According to DFT-HSE06, UAl2 (Fd-3m) (+2.4% uniaxial strain along [001]) has a computed bandgap of 0.00 eV. As measured, unstrained UAl2 (Fd-3m) has a band gap of 0 eV (a metal, no gap).